Computed values

* C6H10N22O4 in P-1, at 3 gigapascals: r²SCAN+D3(BJ) calculated electronic band gap 2.8 eV